formula; space group; system; method; remark; result
Zn2SSe; P3m1; (11-20) surface, 7.9 Å film; GGA-PBE; -; "mean distance to the nearest neighbour 2.343 Å; distance between the film's outermost nuclei 6.544 Å; shortest distance between two atoms 2.264 Å"
Mg2SnBr6; C2/m; isolated sheet, 1L; PBE+D3(BJ); -; energy of formation -1.41 eV/atom
NiAs-type NiSe; -; neutral Ni-on-Se antisite (Ni_Se), 32-atom supercell; SCAN; -; density of states within about 0.4 eV of the Fermi level 0.738 states/eV per atom
In2GaAlSb4; P3m1; -; GGA-PBEsol; -; bulk modulus 47 GPa
MoAl5; P6322; (10-10) surface, 12.7 Å film; LDA; -; density of states within about 0.2 eV of the Fermi level 0.338 states/eV per atom
TiTaAl4; Amm2; -; GGA-PBEsol; -; "lattice constant a 3.969 Å; lattice constant b 3.898 Å; lattice constant c 12.14 Å; density 5.952 g/cm³; mean distance to the nearest neighbour 2.708 Å; shortest distance between two atoms 2.696 Å"
Au; Im-3m; (111) surface, 8.4 Å film; PBE+D3; -; density of states within about 0.2 eV of the Fermi level 0.371 states/eV per atom
HfPtSe4; P2/m; -; PBE+D3(BJ); doubtful: the gap is so narrow that the bands may be crossed or inverted; theoretical band gap 0.05 eV